First-principles data

DFT (LDA) predicts that As4O7 (No. 2) (remark: doubtful: it includes the strain energy of another functional's geometry) has a ΔEf of -1.22 eV/atom. PET-MAD-S 1.6 (machine-learned potential) gives Ta3Ti5 (No. 123) a ΔEf of 0.10 eV/atom. DFT (LDA) predicts that HfZrZnN (No. 12) (remark: doubtful: it includes the strain energy of another functional's geometry) has a ΔEf of -1.20 eV/atom. MACE-MPA-0 (machine-learned potential) predicts that Rb2CaClI3 (No. 71) has a ΔEf of -1.84 eV/atom. r²SCAN+rVV10 gives CdZn4Te4S (No. 82) (remark: doubtful: it includes the strain energy of another functional's geometry) a ΔEf of -0.59 eV/atom. SevenNet-0 (machine-learned potential) gives BaNbP2O8 (No. 12) a ΔEf of -2.58 eV/atom. r²SCAN+rVV10 predicts that WTiMoS6 (P3m1) has a ΔEf of -1.15 eV/atom. HSE06+D3(BJ) predicts that Po3Se4S2 (No. 1) has a ΔEf of -0.06 eV/atom. DFT-PBEsol predicts that Ac2Lu2TeS5 (No. 38) has a ΔEf of -2.01 eV/atom. hybrid DFT (HSE06) gives OsRuFe2P8 (No. 12) a ΔEf of -0.51 eV/atom. r²SCAN+D3(BJ)-ATM predicts that BaSr3SSe3 (No. 47) has a ΔEf of -2.42 eV/atom. DFT-PBEsol gives Cd4STe3 (No. 8) a ΔEf of -0.42 eV/atom. hybrid DFT (HSE06) predicts that Zn6SeTe5 (No. 156) has a ΔEf of -0.64 eV/atom. vdW-DF3-opt1 predicts that Sc2AsPS8 (No. 1) has a ΔEf of -0.98 eV/atom. MS1 gives Fr2KYBr6 (Fm-3m) a ΔEf of -2.05 eV/atom. DFT-PBEsol gives HfSH2 (No. 160) a ΔEf of -1.00 eV/atom. r²SCAN+SOC predicts that PtZn2In (No. 119) has a ΔEf of -0.28 eV/atom. DFT (r2SCAN) predicts that CuAgB2S4 (I-4) has a ΔEf of -0.37 eV/atom. DFT-PBEsol gives ZnSc2In (No. 47) a ΔEf of -0.45 eV/atom. DFT (r2SCAN) gives HfTaTi2N4 (No. 65) a ΔEf of -1.71 eV/atom. DFT-PBEsol gives NiZnAl4 (I41/amd) a ΔEf of -0.24 eV/atom. PET-MAD-S 1.6 (machine-learned potential) gives RbScCdF6 (P312) a ΔEf of -3.42 eV/atom. PET-OMAD-S (machine-learned potential) gives Ti3VC2Sn2 (No. 156) a ΔEf of -0.73 eV/atom. PET-OMat-S+D3(BJ) (machine-learned potential) predicts that Ti2Sn3S4Se6 (No. 156) has a ΔEf of -0.71 eV/atom. SevenNet-0 (machine-learned potential) predicts that BaSr3Cl4Br4 (No. 107) has a ΔEf of -2.44 eV/atom. hybrid DFT (HSE06) gives ZrRuFeGe (No. 216) a ΔEf of -0.39 eV/atom. DFT-PBEsol predicts that BaAuGa2Si (No. 107) has a ΔEf of -0.54 eV/atom. DFT-PBEsol gives VW2S4 (No. 12) a ΔEf of -0.75 eV/atom. DFT (r2SCAN) gives SrCaCd (No. 129) a ΔEf of -0.23 eV/atom. DFT (LDA) predicts that chalcopyrite MgGeP2 (remark: doubtful: it includes the strain energy of another functional's geometry) has a ΔEf of -0.31 eV/atom. RPA@r²SCAN gives TiNi2Cu (No. 123) a ΔEf of -0.29 eV/atom. WC gives Ga4Se3STe2 (No. 8) (remark: doubtful: it includes the strain energy of another functional's geometry) a ΔEf of -0.49 eV/atom.